Simulation summary

Task: estimate the HSE12+SOC result for a (100) slab of tetragonal F4 Fr5 H1 (space group I4/m, #87) (d<sub>slab</sub> = 9.7 Å).
Answer: theoretical E<sub>g</sub> (direct) 3.723 eV